DFT results

Task: estimate the r²SCAN result for Ar in an interstitial position (Arᵢ) in ZrO₂ (zirconium oxide) (Pca2₁) (remark: this charge state isn't settled).
Answer: net atomic charge of Ar from Bader analysis, defect charge state -2 -0.05 e